DFT results

Calculations on BuSH adsorbed on Si(111), with one H on each top Si atom (coverage 0.87 per nm², intact) with ωB97M-V//r²SCAN+rVV10 (remark: not checked against measurements) yield an adsorption energy, defined as E(adsorbate/surface) − E(surface) − E(free adsorbate) of -0.42 eV.